LAK on r2SCAN geometries run on amorphous InGaZnO4, Zn atom (neighbours O at 1.94, 2.02, 2.08 and 2.24 Å; H at 1.78 Å; nearest metal Zn at 2.93 Å; 1.78 Å from the defect) at interstitial H (charge -1; as H on metal; nearest metals Zn at 1.8 Å, Ga at 1.8 Å, In at 2.1 Å, In at 2.7 Å and Zn at 3.1 Å) (remark: such values missed their lab check; a learned potential made the glass; usually not the lowest form at this charge; the sign means little, as η is near 1) finished: ⁶⁷Zn NMR quadrupolar coupling parameter C_Q = 27.2 MHz, electric field gradient asymmetry parameter = 0.89
PBEsol + Landauer transport run on Σ35 (513)[11-2] symmetric tilt grain boundary in rock-salt TaC (remark: the same calculation in r2SCAN missed its lab check on pure metals' clean boundaries) finished: Sharvin-corrected specific resistance = 1.13 fΩ m², average probability of electron reflection = 54.9 %, areal Landauer conductance = 0.4858 ×10¹⁵ S/m²
HSE06 run on threefold-coordinated Si with a dangling bond and three Si neighbours near the interface of SiO2 with Si0.75Ge0.25(001) pseudomorphically strained to Si, at a depth of 0.8 Å in the Si0.75Ge0.25 from interface 2 (remark: one site in one model; this method missed its lab check) finished: Fermi contact coupling of 29Si at the atom carrying the most spin, charge state 0 = -278.1 MHz
r2SCAN+rVV10 run on slab model of the monoclinic ZrO2 (100) surface (P21/c, free-standing, 6 cation layers), with 2 NH in place of 2 O per face in a 28 Å² surface unit cell (remark: not checked against measurements) finished: surface energy γ (mean of both faces, relative to the crystal and free NH3 and H2O at 0 K) = 2.98 J m⁻², energy with respect to the bulk monoclinic (P21/c) phase and isolated NH3 and H2O molecules at 0 K = 857.5 meV per cation, surface functionalization energy per O replaced by NH (from the bare film, reactant NH3, byproduct H2O, negative if downhill) = 0.886 eV
r2SCAN+rVV10 run on Cl-covered Si(001)-2×1, strained by −1.5% in its plane, reaction SiH4(g) + Cl* → H* + SiH3Cl(g) (exchange with a surface group; the two bonds swap partners) at a surface Si atom, A = 2.29 nm² per surface cell (remark: not checked against measurements; includes a rearrangement after desorption) finished: overall energy barrier including desorption (largest rise from any state to a later one) = 1.62 eV
r2SCAN+rVV10 run on amorphous SiO2 with 4.1 OH per nm², reaction O-H* + SiMe3(OMe) → O-SiMe2(OMe)* + CH4 (first ligand exchange), 1.45 nm² cell (remark: one patch of a glass that a learned potential made; the reference surface relaxed to a lower form) finished: Bader charge of the reacting O atom at the transition state = -1.53 e, Bader charge of the reacting H atom at the transition state = 0.32 e, Bader charge of the reacting Si atom at the transition state = 3.02 e, Bader charge of the reacting C atom at the transition state = -0.64 e
B2GP-PLYP-D3(BJ)//ωB97X-D3(BJ) run on gaseous MnBr(CO)3, name: bromotricarbonylmanganese (remark: not checked against measurements; spin-contaminated) finished: vertical first electron affinity = 1.19 eV, adiabatic electron affinity = 1.46 eV, vertical detachment energy of the anion = 1.69 eV
harmonic transition-state theory on optB88-vdW//rev-vdW-DF2 run on the reaction Ti(CH3NCH2)* → Ti* + CH3NCH2* on Al-terminated γ-TiAl(110) (remark: the same calculation in rev-vdW-DF2 missed its lab check on barriers; the surface itself rearranges; a much lower path may exist) finished: decadic logarithm of the forward rate coefficient in s⁻¹ at 200 °C = -5.0, decadic logarithm of the forward rate coefficient in s⁻¹ at 300 °C = -1.9, decadic logarithm of the forward rate coefficient in s⁻¹ at 400 °C = 0.3, log₁₀(k_−1/s⁻¹), reverse step, per site with θ = 1 for each reacting adsorbate, T = 300 °C = 7.7
rev-vdW-DF2 run on W6 cluster on freestanding monolayer MoS2 with one in 16 top S atoms missing, lowest-lying isomer found, unreacted with the support (remark: the same calculation in r2SCAN+rVV10 missed its lab check) finished: E_form per atom (vs. bulk metal) = 2.62 eV, cohesive energy per atom of the adsorbed cluster, including its bonding to the surface, vs. free atoms (positive = bound) = 6.11 eV
transition-state theory on rev-vdW-DF2//r2SCAN+rVV10 run on amorphous Si3N4 with 4.3 NH2 and 4.3 NH per nm², (1-ethyl-1,4-cyclohexadiene)(ethylbenzene)ruthenium adsorbed on a full inhibitor layer of acetylacetone (enol) (bound by Hacac + NH2* → C5H7O2* + NH3; 3.4 per nm²), less one molecule per cell,, 1.16 nm² cell (remark: not checked against measurements; one patch of a glass that a learned potential made; the slab has a lower form; with estimated vibrations) finished: lg(k_des/s⁻¹), molecular desorption, T = 150 °C = 11.8
r²SCAN run on cubic Ru (Fm-3m), slip by 1/6[11-2] on (111), normal strain of +3% across the plane (positive = tensile), σ⊥ held at the resulting value and its work included (remark: not checked against measurements) finished: unstable SFE with out-of-plane relaxation only = 472 mJ/m², position of the unstable stacking fault as a fraction of the slip vector (normal relaxation only) = 0.48, theoretical shear strength from the maximum slope of the γ-surface slip path, with relaxation only perpendicular to the slip plane = 9.97 GPa, γ-surface energy at the full slip vector, atoms relaxed only perpendicular to the slip plane = -426 mJ/m²
r²SCAN run on amorphous In-Ga oxide (In:Ga = 1:1), O atom (bonded to 1 In and 2 Ga; 2.75 Å from the defect) at an O vacancy holding one H (charge +1; as H on metal; the missing O was bonded to 3 In and 1 Ga; nearest metals Ga at 1.8 Å, In at 2.3 Å, In at 2.4 Å, Ga at 3.2 Å and In at 3.3 Å) (remark: not checked against measurements; a learned potential made the glass; without the cell's charged background, about 0.2 eV higher per unit of positive charge; with the core hole its sign may differ) finished: initial-state O 1s core-level shift (CLS) from the mean O binding energy in the defect-free film = -0.25 eV, O 1s binding energy shift in the initial-state approximation, relative to the same atom without the defect = -0.23 eV
r2SCAN (VASP) run on cubic Ge (Fd-3m), Ga on Ge's site at the intrinsic stacking fault on (111), defect charge of -1 (remark: not checked against measurements) finished: E_seg at the site nearest the fault plane, negative for binding = 0.022 eV, E_seg at the most stable site near the fault, negative for binding = 0.007 eV
transition-state theory on r2SCAN on r2SCAN+rVV10 geometries run on TiO2 glass, one Ar atom (remark: not checked against measurements; a learned potential made the glass; uncertain by an order of magnitude or more; a real film may be far more permeable; in some cells the gas only turns or shifts at the saddle, or the barrier is only a lower bound for its path, or a lower path may be missing, or what the saddle joins is unconfirmed, or the top is approximate, as no saddle converged) finished: 5-cell median of log₁₀ permeability at 25 °C in the dilute limit, with permeability in mol·m/(m²·s·Pa) = -87.9, 5-cell median of log₁₀ permeability at 200 °C in the dilute limit, with permeability in mol·m/(m²·s·Pa) = -60.6, 5-cell median of log₁₀ permeability at 400 °C in the dilute limit, with permeability in mol·m/(m²·s·Pa) = -46.8
r²SCAN run on P substituting for Al at the Σ5 (210)[001] symmetric tilt grain boundary in L12 Al3Sc, one solute atom per 1.12 nm² (remark: not checked against measurements) finished: Rice-Wang change in cleavage work per impurity atom (negative when embrittling), impurity at its minimum-energy site on either cleaved surface = -0.82 eV, W_sep(segregated) − W_sep(clean), solute at the lowest-energy site on either fracture surface = -0.12 J m⁻², E(solute at its most stable site on either fracture surface) − E(solute substituted in bulk Al3Sc) = -1.79 eV
harmonic transition-state theory on r2SCAN+rVV10//rev-vdW-DF2 run on reaction Al(C2H5)2(Cp)* → Al(C2H5)2* + (Cp)* on Al-terminated θ-CuAl2(001) (remark: the same calculation in rev-vdW-DF2 missed its lab check on barriers) finished: decadic logarithm of the forward rate coefficient in s⁻¹ at 200 °C = 10.1, decadic logarithm of the forward rate coefficient in s⁻¹ at 300 °C = 10.7, decadic logarithm of the forward rate coefficient in s⁻¹ at 400 °C = 11.1, log₁₀(k_−1/s⁻¹), reverse step, per site with θ = 1 for each reacting adsorbate, T = 300 °C = 6.7, log10 of the reactive uptake coefficient per gas-surface collision at T = 300 °C = 0.0
r2SCAN-D4//ωB97X-D3(BJ) run on dissociative electron capture by NbI to give Nb + I⁻ in the gas phase (remark: not checked against measurements) finished: thermochemical reaction threshold ΔE(0 K) = 0.17 eV
HSE06 run on orthorhombic HfO2 (Pca2_1), In incorporated on the Hf sublattice, minimum-energy configuration at every charge state (remark: not checked against measurements) finished: relaxation volume at charge -1, Fermi level at the top of the valence band = 3.8 Å³, trace of the relaxation volume tensor for q = -1, EF at the CBM = 2.4 Å³, sensitivity of the defect formation energy to biaxial tensile strain in the (001) plane, charge state -1, electron chemical potential at the VBM = -61 meV/%, slope of defect formation energy vs. tensile strain, uniaxial stress along [100], charge -1, Fermi level at the valence band edge = -2 meV/%
transition-state theory on optB88-vdW//r2SCAN+rVV10 run on clean Mo(110), MoCl5 adsorbed on a full inhibitor layer of aniline (bound by aniline → C6H6N* + ½ H2; 2.6 per nm²), less one molecule per cell,, 1.54 nm² surface unit cell, gas-phase pressure of 10 Pa (remark: not checked against measurements; with estimated vibrations) finished: log10 θ_mol,eq (fractional, non-reactive) at 400 °C = 0.0
PBEsol with a finer k-mesh on r2SCAN+rVV10 geometries run on Ru/o-Hf0.5Zr0.5O2/Ru stack in short circuit ((111)-oriented Pca2_1 film, (0001)-oriented metal), 6 cation planes thick, ordered alloy, hcp Ru strained to fit the film, abrupt single-domain model, polarization counted from cubic fluorite, polarized from bottom to top, with one added H atom just under cation plane 6 from the bottom (by its place in the cubic fluorite), one per 45 Å², neutral cell (remark: not checked against measurements) finished: formation energy of the added H (relative to H2 at 0 K, uncorrected) = 0.37 eV
RPBE run on Rh_3 cluster adsorbed on Cu(100), lowest-lying isomer found, unreacted with the support (remark: the same calculation in r2SCAN+rVV10 missed its lab check) finished: island binding energy per atom with respect to well-separated adatoms (> 0 if bound) = 0.42 eV, single-atom removal energy, referenced to an isolated adatom on the surface = 0.73 eV, E_form per atom (vs. bulk metal) = 1.02 eV, cohesive energy per atom of the adsorbed cluster, including its bonding to the surface, vs. free atoms (positive = bound) = 3.96 eV
HSE06 run on O_i point defect near the interface of a-SiO2 on a-InGaZnO4, amorphous SiO2 layer, 1.6 Å away from interface 2, bonded to 2 oxygen when the charge is +2 and to 2 silicon when it is -2 (remark: one site in one model; one charge is only metastable; not converged with the cell's size; its depth differs with its charge; this method missed its lab check; includes rebonding) finished: vertical trap level ET − EV(a-InGaZnO4) for charge +1 → 0 = 3.10 eV, relaxation energy after the vertical transition from charge +1 to 0 = 3.54 eV, ΔQ between the relaxed geometries of charge states +1 and 0 = 18.6 amu^½ Å
r²SCAN run on amorphous 3:1:2 indium-gallium-zinc oxide, O atom (bonded to 1 In, 1 Ga and 2 Zn; 3.93 Å from the defect) at an O vacancy (charge +2; the missing O was bonded to 1 In, 2 Ga and 1 Zn; nearest metals Zn at 2.0 Å, In at 2.1 Å, Ga at 2.2 Å, Ga at 2.3 Å and In at 3.7 Å) (remark: not checked against measurements; a learned potential made the glass; includes a lasting rearrangement of the glass; without the cell's charged background, about 0.2 eV higher per unit of positive charge; with the core hole its sign may differ) finished: initial-state O 1s core-level shift (CLS) from the mean O binding energy in the defect-free film = 0.71 eV, O 1s binding energy shift in the initial-state approximation, relative to the same atom without the defect = 0.59 eV
r2SCAN-D4//ωB97X-D3(BJ) run on gaseous Rh(cod)⁻, singlet, anion of: (1,5-cyclooctadiene)rhodium (remark: a ground state's spin is unsure) finished: singlet–triplet splitting ΔEST (triplet minus singlet, no ZPE) = -0.17 eV
r2SCAN+rVV10 run on wurtzite-type AlN containing O at 12.5% of anion sites and charge-balancing cation vacancies at 4.17% of cation sites, free of stress, Al46N42O6 per cell, coherent 180° polarization switching through the hexagonal layered form finished: switched charge density along c divided by two (Ps) = 127.1 μC/cm2, average anion displacement during polarization switching, measured against the cations = 1.158 Å, path-averaged Z* per anion = -2.83 e
ωB97M-V//ωB97X-D3(BJ) run on the gas-phase ion-pair formation e⁻ + C2F5 → C2F4⁺ + F⁻ + e⁻, parent molecule: pentafluoroethyl radical (remark: not checked against measurements) finished: thermochemical reaction threshold ΔE(0 K) = 9.55 eV
CCSD(T)//ωB97X-D3(BJ) run on CFClI⁺ + Cl + 2e⁻ channel in electron ionization of gaseous CFCl2I finished: thermochemical reaction threshold ΔE(0 K) = 11.02 eV
LAK on r2SCAN geometries run on amorphous 1:3:2 indium-gallium-zinc oxide, O atom (bonded to 2 Ga and 1 Zn; 2.62 Å from the defect) at an O vacancy holding one H (charge -1; as H on metal; the missing O was bonded to 2 Ga and 1 Zn; nearest metals Zn at 1.2 Å, Ga at 1.8 Å, Ga at 2.2 Å, Zn at 3.1 Å and Zn at 3.6 Å) (remark: such values missed their lab check; a learned potential made the glass; metals trap two of the electrons, and in HSE06 such forms are almost never as stable as charge +1; includes a lasting rearrangement of the glass) finished: ¹⁷O quadrupole coupling C_Q (eQV_zz/h) = 3.03 MHz
PBE0-D3(BJ) run on gaseous [FeCl2]2 (remark: a ground state's spin is unsure) finished: shortest Fe-Cl bond in the coordination sphere of the central atom = 2.127 Å, longest iron-chlorine distance from centre to ligand = 2.305 Å, intrinsic atomic orbital charge on the central Fe = 1.17 e, QTAIM atomic charge q(Fe) at the central atom = 1.24 e, internuclear distance between the central atoms = 3.047 Å
scalar-relativistic r2SCAN run on pair of neutral Ca and W atoms in vacuum, positive sign corresponds to δ+ on W, lowest electronic state obtained finished: dipole moment function μ(R) at R = 0.7 Å = 0.12 D, dipole moment function μ(R) at R = 0.8 Å = 1.27 D, dipole moment function μ(R) at R = 0.9 Å = 0.18 D, dipole moment function μ(R) at R = 1 Å = 0.13 D, dipole moment function μ(R) at R = 1.1 Å = 0.38 D, dipole moment function μ(R) at R = 1.2 Å = 0.24 D
scalar-relativistic Hartree-Fock run on pair of neutral Ne and Ag atoms in vacuum, b = 0 trajectory on the lowest electronic state found, as a function of relative translational energy (remark: not checked against measurements) finished: minimum approach distance at an energy of 1 eV = 2.090 Å, minimum approach distance at an energy of 3 eV = 1.777 Å, minimum approach distance at an energy of 10 eV = 1.480 Å, minimum approach distance at an energy of 30 eV = 1.227 Å, minimum approach distance at an energy of 100 eV = 0.948 Å, minimum approach distance at an energy of 300 eV = 0.707 Å
r²SCAN run on amorphous 1:3:6 indium-gallium-zinc oxide, O atom (bonded to 1 In, 1 Ga and 1 Zn; 3.91 Å from the defect) at an O vacancy holding two H (charge +2; as one H on metal and a hydroxyl; the missing O was bonded to 1 In, 1 Ga and 1 Zn; nearest metals Ga at 2.1 Å, Zn at 2.5 Å, In at 2.7 Å, Zn at 3.3 Å and Ga at 3.5 Å) (remark: not checked against measurements; a learned potential made the glass; without the cell's charged background, about 0.2 eV higher per unit of positive charge; with the core hole its sign may differ) finished: initial-state O 1s core-level shift (CLS) from the mean O binding energy in the defect-free film = 0.27 eV, O 1s binding energy shift in the initial-state approximation, relative to the same atom without the defect = 0.25 eV